compound  symmetry  case  method  remark  strain energy [meV/atom]  shear stress τ [GPa]
SrRu₂O₆  P-31m  shear strain of +1.5% between the [1-100] and [0001] directions  DFT-HSE06  doubtful: the cell isn't fully relaxed  0.252  0.282